First-principles data

[DFT (LDA)] Pb2CGe in P3m1: density of states within about 0.2 eV of the Fermi level = 0.248 states/eV per atom, mean Fermi velocity = 4.454 10⁵ m/s, shear modulus (Hill average) = 28.73 GPa, Young's modulus (Hill average) = 75.20 GPa, elastic constant C11 = 100.3 GPa, elastic constant C12 = 50.20 GPa
[DFT (r2SCAN)] Ag in Fm-3m, #225, +1% uniaxial deformation along [001]: density of states within about 0.2 eV of the Fermi level = 0.262 states/eV per atom, mean Fermi velocity = 14.63 10⁵ m/s
[MS2] Rh in Fm-3m: density of states within about 0.2 eV of the Fermi level = 1.185 states/eV per atom, mean Fermi velocity = 6.407 10⁵ m/s
[DFT-PBEsol] C1 N3 Ti4 in Cmmm, #65, biaxially strained by +1.6% in the (010) plane: density of states within about 0.2 eV of the Fermi level = 0.368 states/eV per atom, energy relative to the unstrained cell = 9.728 meV/atom, mean in-plane stress, positive in tension = 10.06 GPa
[r2SCAN+D3(BJ)] Br1 Hg1 P1 in Cm, #8: density of states within about 0.2 eV of the Fermi level = 0.080 states/eV per atom
[DFT (LDA)] β-Bi2Pd, -2.4% uniaxial deformation along [110]: density of states within about 0.2 eV of the Fermi level = 0.396 states/eV per atom, mean Fermi velocity = 9.160 10⁵ m/s, energy relative to the unstrained cell = 2.799 meV/atom, uniaxial stress, positive in tension = -1.394 GPa
[PW91] C2 Ti1 V1 in P4/mmm, #123, in the TiNbC2 lattice: density of states within about 0.2 eV of the Fermi level = 0.521 states/eV per atom, mean Fermi velocity = 3.690 10⁵ m/s
[DFT-PBEsol] As1 Ga3 In1 N3 in Cm, #8: density of states within about 0.2 eV of the Fermi level = 0.080 states/eV per atom
[DFT (LDA)] Si2 Ti1 Zr1 in Pmn21, #31: density of states within about 0.2 eV of the Fermi level = 0.312 states/eV per atom
[DFT (LDA)] Au in Fm-3m, #225: density of states within about 0.2 eV of the Fermi level = 0.281 states/eV per atom, mean Fermi velocity = 13.45 10⁵ m/s, shear modulus (Hill average) = 25.06 GPa, Young's modulus (Hill average) = 72.08 GPa, elastic constant C11 = 211.7 GPa, elastic constant C12 = 184.0 GPa; vs lab value: shear modulus = 27 GPa (polycrystal, pure, annealed), Young's modulus = 77 GPa (293 K), C11 = 186 GPa (single crystal, 298 K, adiabatic), C12 = 157 GPa (fcc, single crystal, 298 K)
[rSCAN] Bi2 Mg1 Zr1 in R-3m, #166: density of states within about 0.2 eV of the Fermi level = 0.341 states/eV per atom, mean Fermi velocity = 5.287 10⁵ m/s
[DFT (r2SCAN)] C1 Hf1 N2 Ti2 in I4/mmm, #139, -3% uniaxial deformation along [001]: density of states within about 0.2 eV of the Fermi level = 0.343 states/eV per atom, energy relative to the unstrained cell = 18.89 meV/atom, uniaxial stress, positive in tension = -20.38 GPa
[LDA+U] In3 La1 in Pm-3m, #221: density of states within about 0.2 eV of the Fermi level = 0.523 states/eV per atom
[SCAN] Cu3Au-type Mg3In: density of states within about 0.2 eV of the Fermi level = 0.377 states/eV per atom, mean Fermi velocity = 10.67 10⁵ m/s
[DFT-PBEsol] Ag1 Pt2 Zn1 in Pmmm, #47, biaxially strained by +2% in the (100) plane: density of states within about 0.2 eV of the Fermi level = 0.365 states/eV per atom, mean Fermi velocity = 7.632 10⁵ m/s, mean in-plane stress, positive in tension = 5.398 GPa
[DFT (LDA)] Au8 S1 in F-43m, #216: density of states within about 0.2 eV of the Fermi level = 0.163 states/eV per atom